{"compound": "Ba4Al5", "space_group": "P6_3/mmc, No. 194", "method": "r2SCAN", "mass per unit volume [g cm⁻³]": 3.93, "expt.": "density = 3.88 g/cm³ (single crystal, measured density)"}
{"compound": "Ba2BiMgO6", "space_group": "Fm-3m, No. 225", "method": "r2SCAN", "mass per unit volume [g cm⁻³]": 6.90, "E_hull (compound itself excluded from the hull) [meV per atom]": 69, "cohesive energy E_c [eV/atom]": 4.69, "total DOS at the Fermi energy [per eV per atom]": 0.55}